DFT results

We ran ωB97X-D3(BJ) on the gas-phase reaction BBr3 + HI → BBr2I + HBr and found that its distance between the newly bonded B and I atoms in the first product is 2.10 Å, its first-product Mayer bond order for the newly created B–I bond is 1.35, its B Hirshfeld charge (first product) is 0.06 e, its H-Br distance (new bond, second product) is 1.42 Å and its Mayer bond index for the H-Br bond formed in the second product is 0.99.